As2Be25Te27 (Imm2), middle pair by r2SCAN → minimum As–As separation 5.684 angstrom